At the PBEsol level, ScKS2O8 (space group C2/m) shows a volume of 14.9 Å³ per atom.